First-principles data

Q: What does PBEsol on HSE06 geometries give for the Hf–S complex (HfAl–SN) in wurtzite AlN [P6₃mc] (charge +1, spin 1/2, about Cs symmetry, nucleus: Al with 4 N at 1.86 to 1.96 Å, 2.83 Å from the atom with the most spin) (remark: the isotropic part lacks core polarization)?
A: The isotropic ²⁷Al HFCC is 27.9 MHz and the ²⁷Al dipolar hyperfine coupling b (A_∥ = a_iso + 2b) is 0.31 MHz.

Q: What does DD-PBE0 on HSE06 geometries give for the C–F complex (CO–FO) in sapphire (Al₂O₃) (charge +1, spin 1, about C1 symmetry, nucleus: Al with 5 O at 1.82 to 2.09 Å and 1 C at 2.10 Å, 2.1 Å from the atom with the most spin) (remark: the ground state is unsure; the isotropic part lacks core polarization)?
A: The isotropic ²⁷Al HFCC is 30.4 MHz and the ²⁷Al dipolar hyperfine coupling b (A_∥ = a_iso + 2b) is 5.48 MHz.